Computed values

r2SCAN with HSE06 band edges predicts that Se on B's site in Cs3B6H12Se4Br in P63mc (site 6c at 0.23 0.77 0.37, in equilibrium with the phases into which the crystal would decompose) has an E_form at the VBM (q = +1) of -0.04 eV, an E_form at the VBM (q = 0) of 2.01 eV and an E_form at the VBM (q = -1) of 4.40 eV.
r²SCAN predicts that a tetragonal HfCuGe2(0 0 1) slab in P4/nmm, #129 (top layer 2 Ge, then Hf and, on the other side, top layer Hf, then Ge) has an average surface energy of 1.78 J/m2 and a mean tensile surface stress τ (in-plane average) of -0.1 N/m.
r2SCAN+rVV10 with HSE06 band edges gives an I self-interstitial (I(i)) in antiperovskite K3OI (at the chemical potential limit most favorable to the defect) a formation energy with the Fermi level at midgap of 3.17 eV.
r2SCAN with HSE06 band edges gives Fe on the La site (Fe(La)) in triclinic lanthanum pyrosilicate in P1, #1 (Wyckoff position 1a (0.06, 0.53, 0.48)) (remark: further charges may be stable) a (−/0) acceptor level above the valence band of 2.76 eV, a (−/0) acceptor level below the conduction band of 3.40 eV, a (2−/−) double acceptor level above the valence band of 5.23 eV and a (2−/−) double acceptor level below the conduction band of 0.93 eV.